Simulation summary

Calculations on Na incorporated on the Ga sublattice (NaGa) in β-Ga2O3 in C2/m, monoclinic (octahedral Ga site, -2 charge state, phonon-carrier scattering neglected, defect concentration 1×10²⁰ cm⁻³, 300 K, RTA) with PBEsol (partly with r2SCAN force constants) + T-matrix and Boltzmann transport (remark: the same calculation in r2SCAN missed its lab check on dopants that give free carriers; the defect's scattering is probably a little low) yield a vibrational frequency below which modes carry 50% of the phonon heat flux of 2.1 THz and a cutoff phonon mean free path for 50% accumulation of κ_lat of 76 nm.
Calculations on La incorporated on the C sublattice (LaC) in 3C-SiC (charge state +3, off-center La, free-carrier scattering neglected, defect concentration 1×10²⁰ cm⁻³, 300 K, RTA) with HSE06 (partly with r2SCAN force constants) + T-matrix and Boltzmann transport (remark: the same calculation in r2SCAN missed its lab check on dopants that give free carriers; the defect's scattering is probably a little low; may not be converged in the phonon mesh; from a small supercell, whose images affect the defect strongly) yield a vibrational frequency below which modes carry 50% of the phonon heat flux of 1.9 THz and a cutoff phonon mean free path for 50% accumulation of κ_lat of 1500 nm.
With r2SCAN + T-matrix and Boltzmann transport, we obtain for Mg at an interstitial site (Mg_i) in GaInZnO4 in R3m, rhombohedral (ordered model, q = +2, n_def = 1×10²⁰ cm⁻³, T = 300 K, BTE-RTA without phonon-carrier scattering) (remark: this method missed its lab check on dopants that give free carriers; the defect's scattering is probably a little low; the real, disordered material conducts heat much less well) a vibrational frequency below which modes carry 50% of the phonon heat flux of 1.3 THz and a cutoff phonon mean free path for 50% accumulation of κ_lat of 290 nm.
Calculations on P incorporated on the In sublattice (PIn) in wurtzite InN in P6_3mc, hexagonal (charge state +2, free-carrier scattering neglected, defect concentration 1 × 10²⁰ cm⁻³, T = 300 K, RTA) with r2SCAN + T-matrix and Boltzmann transport (remark: this method missed its lab check on dopants that give free carriers; the defect's scattering is probably a little low) yield a vibrational frequency below which modes carry 50% of the phonon heat flux of 1.5 THz and a cutoff phonon mean free path for 50% accumulation of κ_lat of 480 nm.